Computed values

We ran r2SCAN meta-GGA on H at an O vacancy near the interface of SiO2 with the polar faces of 4H-SiC (2.6 Å into a-SiO2 from interface 1, SiO2/4H-SiC(0001) (Si face)) (remark: one site in one model; the passivant doesn't stay bonded at the defect; the same calculation in HSE06 missed its lab check) and found that its Fermi level above the 4H-SiC VBM at which charge states +1 and 0 have equal formation energy is 0.88 eV and its Fermi level above the 4H-SiC VBM at which charge states 0 and -1 have equal formation energy is 2.12 eV.